Computed values

With HSE06 + spin-orbit coupling, we obtain for holes in orthorhombic SrSn4Te5 (Immm, orthorhombic) a highest power factor normalised by the relaxation time at 300 K with a Seebeck coefficient of magnitude no less than 100 microvolts per K of 9.1 ×10¹⁰ W/(m K² s). With r2SCAN, we obtain for monoclinic CsHg(CO3)2 (C2/c, monoclinic) a calculated Eg^dir of 0.24 eV and a bandgap calculated with spin–orbit coupling (SOC) of 0.23 eV. With r2SCAN, we obtain for Ta2AuZn (P4mm) a Vzz at the Au nucleus of -6.69 ×10²¹ V/m², an electric field gradient asymmetry η at the gold nucleus of 0.00, a magnitude of the Au quadrupole coupling constant of 88.5 MHz and a highest ν_NQR(Au) of 44.3 MHz. Calculations on the 193Ir Mössbauer spectrum of Er5Ir4Si10 (P4/mbm) with r2SCAN yield a quadrupole splitting (QS) at the Ir site of -1.33 mm/s, a Vzz at the Ir nucleus of -8.27 ×10²¹ V/m² and an electric field gradient asymmetry η at the iridium nucleus of 0.53. Calculations on the 197Au Mössbauer spectrum of monoclinic PdAu2Zn6 (C2/m, monoclinic) with r2SCAN yield a quadrupole splitting (QS) at the Au site of -1.03 mm/s, a Vzz at the Au nucleus of -9.51 ×10²¹ V/m² and an electric field gradient asymmetry η at the gold nucleus of 0.33. With r2SCAN, we obtain for tetragonal Pd2PtAl3 (P4/mmm, tetragonal) a Vzz at the Pt nucleus of -2.15 ×10²¹ V/m² and an electric field gradient asymmetry η at the platinum nucleus of 0.00. Calculations on monoclinic Ba2LaCu5S6 (C2/m, monoclinic) with GW (G0W0@r²SCAN) yield a calculated Eg^dir of 2.16 eV, a bandgap calculated with spin–orbit coupling (SOC) of 1.98 eV and a calculated SOC-corrected minimum direct gap of 2.15 eV. With HSE06, we obtain for the Nb vacancy (V_Nb) in tetragonal AgCu2NbSe4 (P-42m, tetragonal) a (+1/0) CTL above the VBM of 0.35 eV, a donor ionization energy (+1/0) of 1.67 eV, a (−1/−2) CTL above the VBM of 1.50 eV and a (−1/−2) CTL below the CBM of 0.52 eV. Calculations on rhombohedral Sc7CCl12 (R3, rhombohedral) with HSE06 yield a max. abs. magnetic moment per Sc atom (within atomic spheres) of 0.40 Bohr magnetons. With r2SCAN, we obtain for the 197Au Mössbauer spectrum of orthorhombic ZrPt5Au2 (Fmmm, orthorhombic) a quadrupole splitting (QS) at the Au site of 0.66 mm/s, a Vzz at the Au nucleus of 6.19 ×10²¹ V/m² and an electric field gradient asymmetry η at the gold nucleus of 0.24. With r²SCAN+rVV10, we obtain for P-3m1 PtS2(0001) on P63mc InN(0001)A an interface dipole potential of 0.58 eV. With r²SCAN with HSE06 band edges, we obtain for a Si antisite on the Mg site (Si_Mg) in spinel Mg2SiO4 (in the growth that favours it most) a defect formation energy of the +2 charge state for EF at the valence band edge of -5.52 eV, a defect formation energy of the +1 charge state for EF at the valence band edge of -0.02 eV, a defect formation energy of the 0 charge state for EF at the valence band edge of 4.72 eV, a defect formation energy of the -1 charge state for EF at the valence band edge of 11.46 eV and a defect formation energy of the -2 charge state for EF at the valence band edge of 18.66 eV.